| Crystal | Case | Method | Remark | Shift in adsorption energy vs. the clean surface (positive if weaker) [eV] |
|---|---|---|---|---|
| RuCl2(CO)3 on Zn-precovered Ru(0001) (15.7 Zn/nm²) | 1.02 nm² cell | rev-vdW-DF2 | this method missed its lab check on clean surfaces; it may split as it lands; an adsorbed state may be short-lived | 2.65 |
| SiH3Cl adsorbed on Si-terminated NbSi2(10-12) precovered with 5.2 I per nm² | 1.53 nm² cell | optB88-vdW//rev-vdW-DF2 | the same calculation in rev-vdW-DF2 missed its lab check on clean surfaces; an adsorbed state may be short-lived; it binds differently on the clean surface | 0.28 |
| adsorbed SiH2Cl2 on the mixed Ru/Si-terminated (110) surface of CsCl-type RuSi with a precoverage of 7.2 Cl atoms per nm² | 0.97 nm² cell | optB88-vdW//rev-vdW-DF2 | the same calculation in rev-vdW-DF2 missed its lab check on clean surfaces; the layer rearranges into a higher form than its reference, and a lower one may exist; an adsorbed state may be short-lived; it may split as it lands | 1.06 |
| TaF5 adsorbed on Si-terminated TaSi2(10-12) precovered with 3.9 N(CH3)2 per nm² | 1.53 nm² cell | RPBE//rev-vdW-DF2 | the same calculation in rev-vdW-DF2 missed its lab check on clean surfaces; it binds differently on the clean surface | 0.11 |
| NH2NH/Ir(211) precovered with hfac at a density of 1.6 nm⁻² | 1.82 nm² cell, hfac: hexafluoroacetylacetonate | rev-vdW-DF2 | this method missed its lab check on clean surfaces; the clean surface's cell may differ in width | -0.17 |
| SiH2I adsorbed on Si-terminated tetragonal WSi2(112) precovered with 4.0 N(CH3)2 per nm² | 1.24 nm² cell | r2SCAN+rVV10//rev-vdW-DF2 | the same calculation in rev-vdW-DF2 missed its lab check on clean surfaces; an adsorbed state may be short-lived | 0.51 |
| CO2 on CO-precovered Rh(211) (5.6 CO/nm²) | 1.07 nm² cell | r2SCAN+rVV10//rev-vdW-DF2 | the same calculation in rev-vdW-DF2 missed its lab check on clean surfaces; the slab's lower magnetic state isn't used; it binds differently on the clean surface | 0.62 |
| Ni(CH2CHCH2)2 adsorbed on Ni-terminated δ-Ni2Si(100) (axes b < a < c) precovered with 6.7 CH3 per nm² | 1.05 nm² cell | optB88-vdW//rev-vdW-DF2 | the same calculation in rev-vdW-DF2 missed its lab check on clean surfaces; it binds differently on the clean surface | 2.26 |
| (CH3)3CNH2 adsorbed on Mo(110) precovered with 1.1 PhMe per nm² | 1.75 nm² cell | optB88-vdW//rev-vdW-DF2 | the same calculation in rev-vdW-DF2 missed its lab check on clean surfaces; the clean surface's cell may differ in width | 0.10 |
| SiH2I2 adsorbed on Si-terminated IrSi(011) (axes b < a < c) precovered with 4.4 PF3 per nm² | 1.57 nm² cell | optB88-vdW//rev-vdW-DF2 | the same calculation in rev-vdW-DF2 missed its lab check on clean surfaces; an adsorbed state may be short-lived; it may split as it lands; it binds differently on the clean surface | 0.26 |
| atomic H adsorbed on Al-terminated θ-CuAl2(001) precovered with 3.8 (Cp) per nm² | 1.83 nm² cell | optB88-vdW//rev-vdW-DF2 | the same calculation in rev-vdW-DF2 missed its lab check on clean surfaces; the surface itself rearranges; the search may have missed a lower arrangement of the layer; the clean surface's cell may differ in width | -0.12 |
| Ni(acac)2 adsorbed on Ni/Si-terminated NiSi(111) precovered with 3.9 I per nm² | 1.54 nm² cell, acac: acetylacetonate | rev-vdW-DF2 | this method missed its lab check on clean surfaces; it binds differently on the clean surface | 0.40 |
| Si2H6 adsorbed on Si-terminated MnP-structured RhSi(011) (b < a < c) precovered with 12.6 Si nm⁻² | 1.58 nm² cell | RPBE//rev-vdW-DF2 | the same calculation in rev-vdW-DF2 missed its lab check on clean surfaces; an adsorbed state may be short-lived; the search may have missed a lower arrangement of the layer; the clean surface was searched harder than the layer; it binds differently on the clean surface | 0.15 |
| SiH4(ads) on Mo3Si(110) with Si termination and a precoverage of 8.9 Si/nm² | 1.35 nm² cell | RPBE//rev-vdW-DF2 | the same calculation in rev-vdW-DF2 missed its lab check on clean surfaces; it binds differently on the clean surface | 0.96 |
| SiH3N(CH3)2 adsorbed on Si-terminated C54-TiSi2(111) precovered with 3.7 N(CH3)2 per nm² | 1.36 nm² cell | r2SCAN+rVV10//rev-vdW-DF2 | the same calculation in rev-vdW-DF2 missed its lab check on clean surfaces; an adsorbed state may be short-lived; it may split as it lands; it binds differently on the clean surface | 0.68 |
| SiH4 on diazabutadiene-precovered (0.7 iPr-dad nm⁻²) Si-terminated CoSi2(111) | 1.49 nm² cell, iPr-dad: 1,4-diisopropyl-1,4-diazabutadiene | rev-vdW-DF2 | this method missed its lab check on clean surfaces; the clean surface's cell may differ in width | -0.06 |